Formula; Symmetry; Functional; Remark; Formation energy referenced to the R-3m phases of PbSnSSe and PbSnSTe [meV atom⁻¹]
Pb₄Sn₄S₄Te₃Se; No. 8; N12; doubtful: the cell and its end members may not have kept one structure; -1.729
Pb4Sn4S4TeSe3; Cm; r²SCAN+rVV10; doubtful: it includes the strain energy of another functional's geometry; 6.922